compound & method & remark & activation energy (E$_{a}$) relative to the adsorbed reactant state [eV] \\
\hline
CCHCCHCO* fragmentation step giving CHCCHC* + CO* on an Rh(111) slab & r2SCAN+rVV10//rev-vdW-DF2 & the same calculation in rev-vdW-DF2 missed its lab check; the slab's lower magnetic state isn't used & 0.93 \\